Within r2SCAN, the (10-1) surface of Fe3Ir8 in C2/m is found to have a surface energy γ of 2.8 J/m^2.